r²SCAN+rVV10 gives a regular Al-O bond near the interface of SiO2 on the polar faces of Al0.25Ga0.75N (0.1 Å into the amorphous SiO2 from interface 1, the metal face, (0001), of Al0.25Ga0.75N against SiO2, total charge 0, reaction: Al-O + H2 → Al-H + H-O) (remark: one path at one site in one model; the reactants have a lower arrangement; not checked against measurements) an energy of the initial state relative to the neutral site alone and H2 in the gas of 0.07 eV.
HISS gives a normal C-O bond in the near-interface region of the SiO2/4H-SiC(1-100) stack (0.4 Å into the amorphous SiO2 from interface 1, total charge 0, reaction: C-O + H2 → C-H + H-O) (remark: one path at one site in one model; may include a change elsewhere in the stack; not checked against measurements) an energy of the initial state relative to the neutral site alone and H2 in the gas of 0.34 eV, an energy of the transition state relative to the neutral site alone and H2 in the gas of 3.09 eV and an energy of the final state relative to the neutral site alone and H2 in the gas of -1.32 eV.